O_N at the 180° domain wall parallel to (10-10) in hexagonal wurtzite GaN, the zigzag inversion boundary IDB*, charge +1, one defect per 99 Å² of wall, wall moving held flat / PBEsol on r2SCAN+rVV10 geometries (remark: not checked against measurements) / barrier to domain-wall motion in the defect-free reference, same wall area 3.305 eV
monoclinic GaInO<sub>4</sub>Zn [#10], vacancy–H defect pair (V<sub>Zn</sub>–H<sub>i</sub>), with its cations ordered, net spin 1 μB at charge +2 and 0 μB at charge +1 / DD-r2SCAN (remark: the carrier changes its orbital on the way; from an extrapolated curve; such barriers missed their lab check, and real ones can be far lower) / classical barrier to hole trapping by the defect in charge state +1, from configuration-coordinate curves 0.00 eV
an isolated pair of neutral Rb and I atoms, lowest electronic state found, relative to the separate atoms / scalar-relativistic LDA (remark: not checked against measurements) / interaction energy ΔE<sub>int</sub> at 0.7 Å 982.9 eV / interaction energy ΔE<sub>int</sub> at 0.8 Å 597.4 eV / interaction energy ΔE<sub>int</sub> at 0.9 Å 378.5 eV / interaction energy ΔE<sub>int</sub> at 1 Å 250.9 eV / interaction energy ΔE<sub>int</sub> at 1.1 Å 171.8 eV / interaction energy ΔE<sub>int</sub> at 1.2 Å 119.8 eV
cubic Si [#227], Co on an interstitial site at the 90° Lomer dislocation, Burgers vector 1/2⟨110⟩, line along ⟨110⟩, glide plane (001), core structure: 5/7 ring, one defect per 15.4 Å of line / r²SCAN (remark: the crystal between the cell's cores is strongly sheared) / shortest interatomic distance to Co at the core in charge state +1 2.34 Å / Loewdin partial charge of the cobalt atom at the dislocation core, for overall defect charge +1 0.73 e / Hirshfeld-projected atomic moment of cobalt at the dislocation core for defect charge +1 1.49 Bohr magnetons / core-centre distance of the minimum-energy site, charge +1 4.2 Å / percentage excess in Voronoi volume, in the pristine core, at its preferred site in charge state +1 -8.2 %
interstitial O in a non-crystalline In-Ga-Zn mixed oxide (In:Ga:Zn = 4:1:1 by moles of metal), charge -1, with O bonded to Ga at 1.91 Å, Zn at 2.14 Å, In at 2.30 Å / r²SCAN (remark: a learned potential made the glass; a lower form of another sort isn't counted) / net charge on that O (Bader partitioning) -0.85 e
reaction IrF<sub>6</sub>* + AlI<sub>2</sub>* → IrF<sub>5</sub>* + AlFI<sub>2</sub>* on the Al/Ir-terminated IrAl(110) surface / rev-vdW-DF2 (remark: this method puts whole depositions too far uphill; the surface itself rearranges) / reaction energy E<sub>rxn</sub>, non-interacting separate adsorbates -3.46 eV
oxidative addition reaction IrH(CO)<sub>3</sub> + NH<sub>3</sub> → IrH<sub>2</sub>(NH<sub>2</sub>)(CO)<sub>3</sub> in the gas phase / transition-state theory with Eckart tunneling on ωB97M-V//ωB97X-D3(BJ) (remark: this method missed its lab check on rates; may be far slower at low pressure) / log10 of the fraction of collisions leading to reaction at 100 °C (high-pressure limit) -21.3 / log10 of the fraction of collisions leading to reaction at 200 °C (high-pressure limit) -17.8 / log10 of the fraction of collisions leading to reaction at 300 °C (high-pressure limit) -15.4 / log10 of the fraction of collisions leading to reaction at 400 °C (high-pressure limit) -13.7
monoclinic ordered Hf<sub>0.5</sub>Zr<sub>0.5</sub>O<sub>2</sub> [#7], W–O defect pair (W<sub>Hf</sub>–O<sub>i</sub>), polar orthorhombic phase, Hf and Zr in alternate (001) planes, charge +2, on the O site with 2 Zr at 2.04 to 2.16 Å and 1 Hf at 2.13 Å, atom: Zr with 8 O at 2.09 to 2.32 Å, 2.1 Å from the defect / r2SCAN ΔSCF (remark: such values missed their lab check, which had only other elements) / Zr 3d binding energy shift with respect to the pristine bulk 0.28 eV / initial-state Zr 3d binding-energy shift with respect to the pristine crystal 0.29 eV / final-state relaxation contribution to the Zr 3d BE shift from the perfect-lattice value -0.01 eV